With r2SCAN+rVV10, we obtain for a surface Ta atom (bonded to 5 N, and to O of the adsorbate; 0.6 Å below the adsorbate-free surface's top heavy atom) beside intact adsorbed AlMe2(OiPr) on bare cubic TaN(100), distorted (coverage 0.65 per nm²) (remark: the thin slab distorts; the surface is metastable, as it has a lower form) a shortest bond length Ta-N of 2.24 Å, a longest bond length Ta-N of 2.35 Å and a bond length Ta-O (to the adsorbate) of 2.14 Å.